With r2SCAN meta-GGA, we obtain for WAg<sub>2</sub>Ni<sub>2</sub> in C2/m (remark: doubtful) a lattice constant b of 3.312 angstrom. With HSE06+D3, we obtain for C<sub>14</sub>H<sub>14</sub>N<sub>4</sub>O<sub>6</sub> in P-1 (at 0.5 GPa) a largest N–ligand distance in the first coordination shell of 1.112 angstrom and a ΔV/V<sub>0</sub> of -2.678 %. With DFT (PBEsol), we obtain for HfTaO<sub>4</sub> in P4/nmm a near-Fermi-level density of states (DOS, window half-width ≈ 0.4 eV) of 0.657 states/eV per atom. Calculations on ordered Sr<sub>0.5</sub>Ca<sub>0.5</sub>La<sub>2</sub>O<sub>4</sub> in Amm2 with r2SCAN meta-GGA yield a calculated density of 5.668 g/cc, a nearest-neighbor distance averaged over all atoms of 2.400 angstrom, a lattice parameter a of 11.42 angstrom, a lattice constant b of 3.522 angstrom, a lattice parameter c of 11.82 angstrom and a ⟨d⟩ from the La site to its 6 NNs of 2.446 angstrom. Calculations on IrPt<sub>5</sub>Cu<sub>4</sub> in P4/mmm with DFT (PBEsol) (remark: without LO-TO splitting) yield a maximum zone-center phonon frequency (no LO-TO splitting) of 238 1/cm. With HSE06 hybrid DFT, we obtain for ordered Sc<sub>2</sub>Te<sub>0.5</sub>Se<sub>2.5</sub> in C2 (+3.6% uniaxial strain along [100], other dimensions held) a conduction-band effective mass of 1.11 m_0. Calculations on SnC<sub>2</sub>N<sub>4</sub> in Pn-3m with SCAN+rVV10 yield a conduction-band effective mass of 1.13 m_0. Calculations on ordered InSe<sub>0.5</sub>S<sub>0.5</sub> in P2<sub>1</sub>/m with MS-PBEl yield a harmonic mean of the directional hole effective masses of 0.291 m_0.